Calculated properties

Formula & System & Functional & Remark & Dissociation energy at 0 K [eV] \\
\hline
Br loss from AsO₂Br⁺ to give AsO₂⁺ in the gas phase & - & ωB97M-V//ωB97X-D3(BJ) & not checked against measurements & 1.21 \\
the gas-phase dissociation SnH2(thf)⁻ (in loosely held pieces) → SnH(thf)⁻ (as loosely held pieces) + H & thf: tetrahydrofuran & ωB97M-V//ωB97X-D3(BJ) & not checked against measurements & 2.67 \\
NbH⁻ → H⁻ + Nb (gas phase) & - & ωB97M-V//ωB97X-D3(BJ) & not checked against measurements; a ground state's spin is unsure & 2.62 \\
gas-phase dissociation SeMe(vinyl)⁺ → SeMe + C2H3⁺ & - & ωB97M-V//ωB97X-D3(BJ) & not checked against measurements & 3.51 \\
gas-phase dissociation MnCp(NH2)⁻ → MnCp + NH2⁻ & - & ωB97M-V//ωB97X-D3(BJ) & not checked against measurements & 2.97 \\
gas-phase dissociation AlMe2(OPh)⁺ → AlMe(OPh)⁺ (rearranged) + CH3 & - & ωB97M-V//ωB97X-D3(BJ) & not checked against measurements & 2.09 \\
NbO(OH)⁻(g) → Nb(OH)(g) + O⁻(g) & - & ωB97M-V//ωB97X-D3(BJ) & not checked against measurements; a ground state's spin is unsure & 6.97 \\
gas-phase dissociation GeH2(iPr)⁻ → GeH(iPr)⁻ + H & - & ωB97M-V//ωB97X-D3(BJ) & not checked against measurements & 3.02 \\
gas-phase dissociation Pd(allyl)(OH)⁻ → Pd(allyl) + OH⁻ & - & ωB97M-V//ωB97X-D3(BJ) & not checked against measurements & 2.56 \\
the gas-phase dissociation GeMe(CF3)⁺ → Ge(CF3) + CH3⁺ & - & ωB97M-V//ωB97X-D3(BJ) & not checked against measurements & 3.71 \\
gas-phase dissociation GeMe3(SiCl3)⁻ → GeMe2(SiCl3) + CH3⁻ & - & ωB97M-V//ωB97X-D3(BJ) & not checked against measurements & 3.75 \\
the gas-phase dissociation SnH(OMe)2⁺ → Sn(OMe)2⁺ (rearranged) + H & - & ωB97M-V//ωB97X-D3(BJ) & not checked against measurements & 1.91 \\
gas-phase dissociation GeCl2(NMe2)⁻ → GeCl2 + NMe2⁻ & - & ωB97M-V//ωB97X-D3(BJ) & not checked against measurements & 3.78 \\
gas-phase dissociation MoCl4(NEtMe)⁺ → MoCl4 + NEtMe⁺ (rearranged) & - & ωB97M-V//ωB97X-D3(BJ) & not checked against measurements; the ion is at best metastable & -1.60 \\
gas-phase fragmentation reaction [AuCl(N₂)]⁺ → [N₂]⁺ + AuCl & - & ωB97M-V//ωB97X-D3(BJ) & not checked against measurements & 6.99 \\
gas-phase dissociation BCl3(NMe3)⁺ (in loosely held pieces) → BCl2(NMe3) + Cl⁺ & - & ωB97M-V//ωB97X-D3(BJ) & not checked against measurements & 9.26 \\